Computed values

Q: What does DFT (PBEsol) give for oxygen incorporated on the nitrogen sublattice in C4MoNTi4 in R-3m (sublattice concentration 1/4)?
A: The substitution energy is -1.7 eV.

Q: What does DFT (PBEsol) give for CaFeNiAs2 in I-4m2 (remark: not the ground state)?
A: The C13 is 64.34 GPa, the C33 is 116.1 GPa, the C44 is 56.08 GPa, the maximum site-projected spin moment is 1.432 Bohr magnetons, the Hill-averaged Poisson ratio is 0.263 and the aggregate compressional wave velocity V_P is 5.017 km/s.

Q: What does PET-MAD-S 1.6 (machine-learned potential) give for fluorine incorporated on the chlorine sublattice (site 2 of 2) in AgCl6Na2Pb in R3 (sublattice concentration 1/24)?
A: The substitution energy is -1.6 eV.

Task: estimate the DFT (PBEsol) result for a neutral La vacancy in La2Cu2Ga in C2/m (35-atom cell, from the pure elements) (remark: doubtful: it relaxed to a cell whose proportions differ from the given one's by over 8%).
Answer: E_form 1.7 eV

Task: estimate the DFT (PBEsol) result for C8Nb3Si5 in P3m1.
Answer: E_f 0.1 eV atom⁻¹

Task: estimate the DFT (PBEsol) result for Sc2SnZn2 in P4/mbm.
Answer: D(E) averaged from about 0.4 eV below to about 0.4 eV above E_F 0.548 states/eV per atom

Task: estimate the DFT (PBEsol) result for InAlAsSb in P3m1.
Answer: shear modulus (VRH average) 26.04 GPa, VRH Young's modulus 67.32 GPa, C11 92.13 GPa, C12 39.53 GPa, C13 28.40 GPa and C33 110.3 GPa

Q: What does r2SCAN meta-GGA give for the (110) surface of Zr3ZnIn2 in P4/mmm (8.7 Å film)?
A: The D(E) averaged from about 0.2 eV below to about 0.2 eV above E_F is 0.952 states/eV per atom.

Task: estimate the DFT (PBEsol) result for the ordered AlP0.5As0.5(100) surface in Pca2_1 (film thickness 10.2 Å).
Answer: electron affinity χ 4.3 eV

Q: What does DFT (PBEsol) give for MgY2S3 in I4/mmm?
A: The E_f is -1.9 eV atom⁻¹.

Task: estimate the rev-vdW-DF2 result for NbTa3Te4Ti4 in I4mm.
Answer: D(E) averaged from about 0.4 eV below to about 0.4 eV above E_F 0.736 states/eV per atom and mixing enthalpy with respect to P4/nmm TiNbTe and P4/nmm TiTaTe -0.235 meV atom⁻¹

Task: estimate the DFT (PBEsol) result for the AlAu(100) surface in Pnma (film thickness 15.5 Å).
Answer: E_surf 1.3 J/m^2

Task: estimate the r²SCAN+D3(BJ)-ATM result for Cd substituting for Al in ZnAlAsS in R3m (1 in 16) (remark: doubtful: the moment doesn't fit the electron count, so bands are partly filled on this k-mesh).
Answer: total spin magnetic moment of the cell 0.500 Bohr magnetons and maximum site-projected spin moment 0.050 Bohr magnetons

Q: What does HSE06 hybrid DFT give for a neutral gallium-on-indium antisite (site 2 of 5) in As4Ga3In5P4 in Cm (supercell of 32 atoms)?
A: The calculated maximum gap around the Fermi energy is 1.053 eV and the calculated energy gap between occupied and unoccupied states is 1.053 eV.

Task: estimate the HSE06 hybrid DFT result for RhCo2Al3 in P4/mmm (remark: doubtful: it includes the strain energy of another functional's geometry).
Answer: E_f -0.8 eV atom⁻¹

Q: What does r2SCAN meta-GGA give for AlLa2Pd3Zn4 in P-4m2?
A: The unit-cell edge length a is 4.138 Å and the unit cell dimension c is 11.33 Å.